| crystal | functional | remark | highest occupied level minus bulk valence band maximum [eV] | lowest unoccupied level measured from the bulk CBM [eV] |
|---|---|---|---|---|
| Σ21 (111) twist grain boundary in diamond-cubic Ge | r2SCAN meta-GGA | from thin grains and few k-points, so it can be tenths of an eV off | -0.03 | -0.06 |